First-principles data

With r2SCAN, we obtain for a (211)-oriented orthorhombic GdYAl$_{2}$O$_{6}$ surface in Pmn2$_{1}$, No. 31 a surface energy of 1.64 J/m². With r2SCAN, we obtain for a (100)-oriented cubic Ti$_{3}$Sb surface a surface energy of 1.64 J/m². Calculations on a (101)-oriented tetragonal TeSeO$_{4}$ surface in P4$_{2}$/m, No. 84 with r²SCAN+rVV10 (remark: perhaps lowered by a distortion) yield a surface energy of 0.52 J/m². With r2SCAN, we obtain for a (010)-oriented orthorhombic Sr$_{2}$Ga$_{2}$O$_{5}$ surface in Pbca, No. 61 a surface energy of 1.23 J/m². Calculations on a (010)-oriented orthorhombic Zn$_{3}$WN$_{4}$ surface in Pmn2$_{1}$, No. 31 with r2SCAN yield a surface energy of 0.98 J/m². Calculations on a (01$\bar{1}$7)-oriented trigonal InGa$_{3}$S$_{4}$ surface in P3m1, No. 156 with r²SCAN+rVV10 (remark: perhaps lowered by a distortion) yield a surface energy of 0.66 J/m². With r2SCAN, we obtain for a (011)-oriented orthorhombic WRuB$_{4}$ surface in Pmma, No. 51 a surface energy of 2.99 J/m². With r2SCAN, we obtain for a (210)-oriented orthorhombic Pd$_{2}$Ga surface in Pnma, No. 62 a surface energy of 1.38 J/m². With r2SCAN, we obtain for a (111)-oriented orthorhombic Dy$_{4}$MgAl$_{3}$B$_{16}$ surface in Pmm2, No. 25 a surface energy of 2.17 J/m². Calculations on a (100)-oriented tetragonal Pd$_{2}$AgHg surface in I4/mmm, No. 139 with r2SCAN yield a surface energy of 1.16 J/m². With r2SCAN, we obtain for FeCo4Ni2CuB4(001) surface in Pm, #6 a surface energy of 2.70 J/m². Calculations on a (0001)-oriented trigonal Ca$_{6}$N$_{3}$IBr$_{2}$ surface in P$\bar{3}$m1, No. 164 (a different cut) with r2SCAN (remark: may be polar) yield a surface energy of 1.19 J/m².